Computed values

At the HSE06 level, MnRh$_5$Cu$_2$ (#139) shows a theoretical electronic band gap of 0.00 eV.
According to HSE06, ZrFePd$_2$ (#139) has a theoretical electronic band gap of 0.00 eV.
According to PBEsol+D3(BJ), KTe (#55) has a theoretical electronic band gap of 0.65 eV.
According to LDA, Cd$_6$InSb (#139) has a theoretical electronic band gap of 0.00 eV.
At the LDA level, Ta$_4$Mo (#166) shows a theoretical electronic band gap of 0.00 eV.
According to AM05, TcPt3O6 (Cmmm) (-3% biaxial strain in the (010) plane) has a theoretical electronic band gap of 0.00 eV.
According to HSE06, ScRuAl$_5$ (#123) has a theoretical electronic band gap of 0.00 eV.
According to MS1, LaNi$_4$Sb$_2$ (#166) has a theoretical electronic band gap of 0.00 eV.
At the HSE06 level, TaTi2Si2C5 (P3m1) shows a theoretical electronic band gap of 0.00 eV.
According to PBEsol, Ba2SrCdTe4 (Imma, #74) (Imma order with 46% unlike pairs) has a theoretical electronic band gap of 0.84 eV.
According to HSE06, Rb$_2$K$_2$AgAuP$_2$ (#6) (+0.75% equibiaxial strain in (010)) has a theoretical electronic band gap of 1.71 eV.
According to r2SCAN+D3(BJ), CaCuAuSn$_2$ (#13) has a theoretical electronic band gap of 0.00 eV.
According to HSE06+D3(BJ), C5H8F4N2O (C2/c) (+0.75% biaxial strain in the (001) plane) has a theoretical electronic band gap of 6.42 eV.
According to HSE06, AgCuHgGeSe$_4$ (#40) ([100] axis strained uniaxially by -1.2%) has a theoretical electronic band gap of 0.00 eV.
At the v2-sregTM level, ZrScFe$_7$ (#8) shows a theoretical electronic band gap of 0.00 eV.
According to r²SCAN, double perovskite Ba$_2$ZnMoO$_6$ has a theoretical electronic band gap of 2.57 eV.
According to HSEsol, monoclinic Pt$_3$Si (-0.75% equibiaxial strain in (001)) has a theoretical electronic band gap of 0.00 eV.
Measurements on unstrained Bi2Se3 (tetradymite, R-3m) find a band gap of 0.27 eV (298 K). At the GW (G0W0 from r2SCAN) level, orthorhombic Bi2Se3 (Pnma) (+1.5% biaxial strain in the (001) plane) (remark: doubtful: the step to a band edge, which was taken from another method's bands, may not hold here) shows a theoretical electronic band gap of 1.40 eV.
At the evGW@r2SCAN level, PbSi4O9 (C2) shows a theoretical electronic band gap of 5.74 eV.
At the HSE06 level, SrSc2S3O (Cmc21) (+2.25% biaxial strain in the (001) plane, other dimensions held) shows a theoretical electronic band gap of 2.28 eV.
According to WC, Sr4In2Ge2BiAs (Pm) has a theoretical electronic band gap of 0.00 eV.
According to HSE06, SnPbAs$_2$ (#160) ([11$\bar{2}$0], [1$\bar{1}$00] shear strain component = +1.2%) has a theoretical electronic band gap of 0.00 eV.
According to PBEsol, ordered Sn$_{0.2}$Ge$_{0.8}$Se (#71) ([001] axis strained uniaxially by -2%) has a theoretical electronic band gap of 0.00 eV.
At the DSH level, Rb2GeClBr5 (I4mm) (+2.4% biaxial strain in the (001) plane, other dimensions held) shows a theoretical electronic band gap of 3.82 eV.